Simulation summary

beta-Ga₂O₃, Na at the Ga position, lowest-energy structure taken separately for each charge; DD-r²SCAN (remark: not checked against measurements); minimum principal component of the elastic dipole tensor, charge state -2, Fermi level at the valence band maximum (positive for expansion) 9.6 eV; intermediate principal double-force moment of the defect (elastic dipole, positive = expansive), charge -2, Fermi level at the top of the valence band 10.2 eV; highest principal component of the elastic dipole tensor, P_max (charge state -2, Fermi level at the valence band maximum, positive for expansion of the host) 13.7 eV
monoclinic HfO₂, C at the O position, lowest-energy structure taken separately for each charge; DD-r²SCAN (remark: the supercell may bias an open shell's anisotropy; not checked against measurements); minimum principal component of the elastic dipole tensor, charge state +1, Fermi level at the valence band maximum (positive for expansion) -0.4 eV; intermediate principal double-force moment of the defect (elastic dipole, positive = expansive), charge +1, Fermi level at the top of the valence band 2.8 eV; highest principal component of the elastic dipole tensor, P_max (charge state +1, Fermi level at the valence band maximum, positive for expansion of the host) 10.3 eV
beta-Si3N4 (P63/m), Mn on Si's site, in its lowest form at each charge; HSE06 (remark: the supercell may bias an open shell's anisotropy; not checked against measurements); minimum principal component of the elastic dipole tensor, charge state -1, Fermi level at the valence band maximum (positive for expansion) 7.0 eV; intermediate principal double-force moment of the defect (elastic dipole, positive = expansive), charge -1, Fermi level at the top of the valence band 14.6 eV; highest principal component of the elastic dipole tensor, P_max (charge state -1, Fermi level at the valence band maximum, positive for expansion of the host) 15.4 eV
4H-SiC (P63mc), interstitial Pt, in its lowest form at each charge; DD-r²SCAN (remark: not checked against measurements); minimum principal component of the elastic dipole tensor, charge state +1, Fermi level at the valence band maximum (positive for expansion) 21.9 eV; intermediate principal double-force moment of the defect (elastic dipole, positive = expansive), charge +1, Fermi level at the top of the valence band 32.4 eV; highest principal component of the elastic dipole tensor, P_max (charge state +1, Fermi level at the valence band maximum, positive for expansion of the host) 39.9 eV
alpha-GaN, In at the Ga position, lowest-energy structure taken separately for each charge; DD-r²SCAN (remark: not checked against measurements); lowest principal value of the force dipole tensor at defect charge q = 0 (positive when it dilates the crystal) 9.2 eV; middle principal value of the elastic dipole tensor P_ij at q = 0 (positive = expands the crystal) 9.6 eV; maximum eigenvalue of the elastic dipole tensor P_ij for q = 0 (positive = expansive) 9.6 eV
zinc-blende GaAs (F4̄3m), Y at the Ga position adjacent to a vacant Ga site, in the lowest-energy configuration along its migration path; HSE06 (remark: the same calculation in r2SCAN missed its lab check); minimum principal component of the elastic dipole tensor, charge state -3, Fermi level at the valence band maximum (positive for expansion) -5.0 eV; intermediate principal double-force moment of the defect (elastic dipole, positive = expansive), charge -3, Fermi level at the top of the valence band 2.9 eV; highest principal component of the elastic dipole tensor, P_max (charge state -3, Fermi level at the valence band maximum, positive for expansion of the host) 3.6 eV
theta-Al₂O₃ (C2/m), N at the O position adjacent to a vacant Al site, lowest-energy structure taken separately for each charge; HSE06 (remark: the supercell may bias an open shell's anisotropy; not checked against measurements); minimum principal component of the elastic dipole tensor, charge state -2, Fermi level at the valence band maximum (positive for expansion) -13.4 eV; intermediate principal double-force moment of the defect (elastic dipole, positive = expansive), charge -2, Fermi level at the top of the valence band 3.5 eV; highest principal component of the elastic dipole tensor, P_max (charge state -2, Fermi level at the valence band maximum, positive for expansion of the host) 9.5 eV
wurtzite AlN (P6₃mc), Ga at the Al position adjacent to a vacant N site, lowest-energy structure taken separately for each charge; r²SCAN (remark: not checked against measurements); minimum principal component of the elastic dipole tensor, charge state +1, Fermi level at the valence band maximum (positive for expansion) -3.8 eV; intermediate principal double-force moment of the defect (elastic dipole, positive = expansive), charge +1, Fermi level at the top of the valence band -1.7 eV; highest principal component of the elastic dipole tensor, P_max (charge state +1, Fermi level at the valence band maximum, positive for expansion of the host) 7.8 eV
B1 MgO, B at the Mg position adjacent to N at the O position, lowest-energy structure taken separately for each charge; HSE06 (remark: not checked against measurements); lowest principal value of the force dipole tensor at defect charge q = 0 (positive when it dilates the crystal) -0.5 eV; middle principal value of the elastic dipole tensor P_ij at q = 0 (positive = expands the crystal) 1.6 eV; maximum eigenvalue of the elastic dipole tensor P_ij for q = 0 (positive = expansive) 8.8 eV
Nb (Im-3m), Ga on Nb's site next to a vacancy of Nb, in the lowest form on its migration path; RPBE (remark: the same calculation in PBEsol missed its lab check); lowest principal value of the force dipole tensor (positive when it dilates the crystal) -12.1 eV; intermediate eigenvalue of the elastic dipole tensor (positive for lattice expansion) -12.1 eV; largest principal value of the elastic dipole tensor (positive for lattice expansion) -9.4 eV
cubic BN, In at the B position adjacent to a vacant B site, in the lowest-energy configuration along its migration path; HSE06 (remark: a rival form or path lies close; not checked against measurements); minimum principal component of the elastic dipole tensor, charge state -3, Fermi level at the valence band maximum (positive for expansion) 28.4 eV; intermediate principal double-force moment of the defect (elastic dipole, positive = expansive), charge -3, Fermi level at the top of the valence band 53.4 eV; highest principal component of the elastic dipole tensor, P_max (charge state -3, Fermi level at the valence band maximum, positive for expansion of the host) 60.2 eV
diamond cubic Si, substitutional Co dopant, lowest-energy structure taken separately for each charge; HSEsol; minimum principal component of the elastic dipole tensor, charge state -1, Fermi level at the valence band maximum (positive for expansion) -7.5 eV; intermediate principal double-force moment of the defect (elastic dipole, positive = expansive), charge -1, Fermi level at the top of the valence band 0.3 eV; highest principal component of the elastic dipole tensor, P_max (charge state -1, Fermi level at the valence band maximum, positive for expansion of the host) 0.3 eV